First-principles data

Task: estimate the PBEsol at r²SCAN's lattice result for an aluminum–hafnium defect pair (Al_La–Hf_La) in hexagonal lanthanum oxide (P3̄m1, no. 164) (charge -1, C1 symmetry, local vibrational mode: the 2nd highest of 4 found about its light atoms) (remark: its lab check passed, but had no case like this).
Answer: mode frequency (harmonic) 659 1/cm

Q: What does r²SCAN+rVV10 give for the band of the bend of IrH bonded to 9 Ir and Si (mixed with the rock of SiH2 bonded to three Ir; symmetric Ir-Si stretch of SiH2 bonded to three Ir; 2 modes per cell) at the reacting site before the step SiH3* → SiH2* + H* (earlier: SiH4 dissociates at its bond to H) on adsorbate-free Ir(111) (slab model with a cell area of 1.0 nm²) (remark: such values missed their lab check in r2SCAN+rVV10; one H had left the Si atom beforehand, which the equation doesn't show)?
A: The harmonic band position averaged over modes with intensities as weights is 402 1/cm and the harmonic frequency ω of the deuterated analog (D for H) is 312 1/cm.

Task: estimate the r2SCAN meta-GGA result for a nitrogen–nitrogen defect pair (Nᵢ–Nᵢ) in wurtzite gallium nitride (charge 0, C1 symmetry, further mode above the host's phonon bands: the only one, largest on an N with 4 Ga as neighbours).
Answer: mode frequency (harmonic) 833 1/cm

Q: What does DFT (PBEsol) give for the band of the bend of CH bonded to two C and Ru (mixed with the C-C stretch of CH bonded to two C and Ru; the highest in wavenumber of 6 such; 2 modes per cell) at the reacting site after the step RuCp2 → Ru(C5H5)* + C5H5* on adsorbate-free Al(111) (slab model with a cell area of 1.1 nm²) (remark: such values missed their lab check in r2SCAN+rVV10; the product may have lower forms)?
A: The harmonic band position averaged over modes with intensities as weights is 1393 1/cm.

Task: estimate the RPBE at r²SCAN's lattice result for As on Ga's site next to C on As's site in zinc-blende GaAs (F-43m) (charge 0, C3v symmetry, local vibrational mode: the 2nd highest of 2).
Answer: harmonic mode frequency ω (64-site supercell, Brillouin zone sampled at one point) 454 1/cm

Task: estimate the PBEsol at r²SCAN's lattice result for substitutional aluminum on the yttrium site in cubic yttrium oxide (charge +2, C2 symmetry, local vibrational mode: the highest of 2, mainly a stretch of O-Al) (remark: its lab check passed, but had no case like this; may lie within the host's longitudinal optical band).
Answer: mode frequency (harmonic) 603 1/cm

Q: What does PBEsol at r²SCAN's lattice give for a nitrogen–titanium defect pair (N_O–Ti_In) in bixbyite indium oxide (charge 0, C1 symmetry, local vibrational mode: the 3rd highest of 3, mostly of atoms other than the defect's N, in a phonon gap) (remark: its lab check passed, but had no case like this; the structure may be metastable in r2SCAN; may lie within the host's longitudinal optical band)?
A: The mode frequency (harmonic) is 257 1/cm.

Q: What does PBEsol at r²SCAN's lattice give for a carbon–carbon defect pair (C_As–C_As) in cubic boron arsenide (F4̄3m, no. 216) (charge 0, Cs symmetry, local vibrational mode: the highest of 12 found about its light atoms, mainly a stretch of B-C) (remark: the structure may be metastable in r2SCAN; further local modes may be missing)?
A: The harmonic mode frequency ω (64-site supercell, Brillouin zone sampled at one point) is 915 1/cm.